Computed values

Calculations on hexagonal nickel(II) sulfide (+1.2% biaxial strain in the (0001) plane) with r2SCAN yield a density of states within about 0.2 eV of the Fermi energy of 0.648 states/eV per atom, a mean Fermi speed of 3.451 10⁵ m/s, an E<sub>strained</sub> − E<sub>unstrained</sub> of 2.811 meV atom⁻¹ and a direction-averaged in-plane stress σ<sub>ip</sub> (positive for tension) of 2.815 GPa.
Calculations on Ag<sub>3</sub>CoCu<sub>2</sub>In<sub>6</sub> (P2/m, No. 10) with PET-OMat-S (machine-learned potential) yield a bulk modulus K of 69 GPa.